DFT results

DFT-PBEsol gives orthorhombic ZrHf₂Sc₉ [Immm, #71] (-1.5% axial strain in the [010] direction) a lowest ω_opt(Γ) (< 0 if imaginary) of 77.44 1/cm.
hybrid DFT (HSE06) predicts that VFeF6 [R-3] (+1% biaxial strain in the (0001) plane) has a largest atomic spin magnetic moment of 4.281 μ_B, a strain energy of 0.276 meV/atom and an average of the two in-plane principal stresses (tension taken as positive) of 0.397 GPa.
DFT (r2SCAN) gives triclinic Al₄ScSb₃P₂ [P1, #1] a bulk modulus of 62 GPa.
r²SCAN+SOC predicts that orthorhombic VNb₂TaN₄ [Pmm2, #25] has a formation enthalpy of -1.29 eV atom⁻¹.
hybrid DFT (HSE06) predicts that MgCdSi2Sb3P [P1] (remark: doubtful: it includes the strain energy of another functional's geometry) has a mixing energy relative to MgCdSi₂P₄ and MgCdSi₂Sb₄ in the I-4 structure of 24.19 meV/atom.
DFT-PBEsol predicts that tetragonal RuWV₂Ta₂ [P4mm, #99] has a calculated electronic band gap of 0.00 eV.
DFT-PBEsol gives CuNiSb [P4/nmm] a bulk modulus of 124 GPa.
DFT (r2SCAN) gives rhombohedral MgCaTe₂ [R-3m, #166] (ε_biax = -3.6% in the (0001) plane) a strain energy of 22.53 meV/atom and an average of the two in-plane principal stresses (tension taken as positive) of -3.569 GPa.